Computed values

[DFT (PBEsol)] HgMg3Te4 in Cm: electron band mass = 0.08 m0
[DFT (PBEsol)] PbZn3SSe3 in #25: electron band mass = 0.29 m0
[DFT (PBEsol)] Pb2Cd6Se4TeS3 in #42: electron band mass = 0.21 m0
[r²SCAN+D3(BJ)] Al5P2As3 in Imm2 (remark: doubtful): electron band mass = 0.32 m0
[r2SCAN meta-GGA] Pb7S2Se2Te3 in #2 (remark: doubtful): electron band mass = 0.17 m0
[DFT-LDA] yttrium orthoniobate (YNbO4) in #13: electron band mass = 1.84 m0
[MGGAC] Li3BrI2 in Imm2: electron band mass = 0.49 m0
[DFT-LDA] Pb6STe5 in P-3m1 (remark: doubtful): electron band mass = 0.13 m0
[r2SCAN meta-GGA] Hf3ZrNi4Ga2BiSb in #5 (remark: doubtful): electron band mass = 0.58 m0
[r2SCAN meta-GGA] Tl2PdHgCl6 in #12 (remark: doubtful): electron band mass = 1.72 m0
[mTASK] TiSnS3Se in #6: electron band mass = 1.16 m0
[TASK] Cd4SSe2Te in #38: electron band mass = 0.17 m0
[DFT (PBEsol)] AlGeO3 in #162: electron band mass = 0.40 m0
[r²SCAN+D3(BJ)] bismuth selenide iodide (BiSeI) in #11: electron band mass = 0.26 m0
[DFT (PBEsol)] NaLiMnBr4 in #82 (remark: doubtful: two programs disagree under PBEsol): electron band mass = 6.41 m0
[HSE06 hybrid DFT] LiCrBr4 in #10, two-dimensional (2D) nanosheet, 3 layers thick: electron band mass = 0.95 m0
[r2SCAN meta-GGA] La4AlGa3O12 in #2: electron band mass = 1.64 m0
[r²SCAN+D3(BJ)] FeC6Sn2N6 in #147, two-dimensional (2D) nanosheet, 2 layers thick: electron band mass = 1.81 m0
[TM] Ta2VO6 in #12 (remark: doubtful): electron band mass = 1.52 m0
[vdW-DF-cx] SrCa2Mg3O6 in #12: electron band mass = 0.35 m0
[r²SCAN+rVV10] Mg2AgGaSe2S2 in #42: electron band mass = 0.21 m0
[r²SCAN+SOC] SrCu2SiS4 in #121: electron band mass = 0.28 m0
[r2SCAN meta-GGA] Cd3Zn2S2Se3 in #160: electron band mass = 0.13 m0
[DFT (PBEsol)] Li2Cu6ZrTiTe8 in #216: electron band mass = 1.34 m0
[r2SCAN meta-GGA] Cs2RbCr3Se6 in #8 (remark: doubtful): electron band mass = 0.50 m0
[MS1] ZnAl2Se2S2 in P-42m: electron band mass = 0.25 m0
[DFT (PBEsol)] InGa2Al3Sb6 in #146 (remark: doubtful: the gap is so narrow that the bands may be inverted): electron band mass = 0.04 m0
[rMS-RPBEl] KBiSSe in R3m: electron band mass = 0.23 m0
[rMS-RPBEl] CaMgSbI in #166, two-dimensional (2D) nanosheet, 2 layers thick: electron band mass = 0.26 m0
[r2SCAN meta-GGA] Mn2SeSO8 in #38: electron band mass = 0.54 m0
[DFT (PBEsol)] Gd2ZrO5 in #63: electron band mass = 1.27 m0
[DFT (PBEsol)] Cu2I4BrCl in #6: electron band mass = 1.83 m0